First-principles data

* rhombohedral cesium rubidium hydride Cs3Rb5H8 [#166]: r2SCAN+rVV10 elastic constant (C11) 21.9 GPa, elastic constant (C12) 5.6 GPa, elastic constant (C13) 8.1 GPa, elastic constant (C33) 19.8 GPa, elastic constant (C44) 10.9 GPa, elastic constant (C14) -3.7 GPa